First-principles data

With r²SCAN on HSE06 geometries, we obtain for a substitutional Ta impurity at the Hf site adjacent to a substitutional Zr impurity at the Hf site in polar orthorhombic HfO2 (Pca21) (charge 0, spin 1/2, about C1 symmetry, nucleus: O with 1 Ta at 2.02 Å, 1 Zr at 2.14 Å and 1 Hf at 2.15 Å, 2.02 Å from the atom with the most spin) (remark: the electron may be partly the host's own; in a test radical the isotropic part was over 25% off the all-electron value) an isotropic part of the ¹⁷O hyperfine tensor of 1.22 MHz and an anisotropic part b of the ¹⁷O hyperfine interaction (A∥ = a_iso + 2b) of -2.07 MHz.
Calculations on gaseous SiMe2(iBu) (name: isobutyldimethylsilicon) with G0W0@ωB97X-D3(BJ)//ωB97X-D3(BJ) (remark: not checked against measurements) yield an E_B of occupied level 7 (numbered from the HOMO, degenerate levels grouped) of 13.3 eV, an E_B of occupied level 8 (numbered from the HOMO, degenerate levels grouped) of 13.8 eV, an E_B of occupied level 9 (numbered from the HOMO, degenerate levels grouped) of 14.0 eV, an E_B of occupied level 10 (numbered from the HOMO, degenerate levels grouped) of 14.4 eV, an E_B of occupied level 11 (numbered from the HOMO, degenerate levels grouped) of 14.6 eV and an E_B of occupied level 12 (numbered from the HOMO, degenerate levels grouped) of 15.0 eV.